DFT results

When the Au2Sn (001) surface (space group I4/mmm) (12.7 Å thick film) is calculated with DFT-LDA, the electronic DOS in a window of about ±0.2 eV centered on the Fermi energy is 0.368 states/eV per atom.
When V5Ga2Si (space group Fmmm) is calculated with DFT-LDA, the electronic DOS in a window of about ±0.4 eV centered on the Fermi energy is 0.636 states/eV per atom.
We ran r²SCAN on Na_Cu in chalcopyrite CuBSe2 (space group I-42d) (1 out of 8) and found that its a-axis lattice constant is 5.380 Å, its c lattice constant is 9.572 Å, its doped-site bond distance d_avg, averaged over the 4 nearest neighbours is 2.549 Å and its ΔV/V (per-atom volumes) is 2.441 %.
We ran HSE on the (110) surface of Si2C (space group I41/amd) (6.9 Å film) (remark: doubtful: it includes the strain energy of another functional's geometry) and found that its surface formation energy is 2.2 J m-2.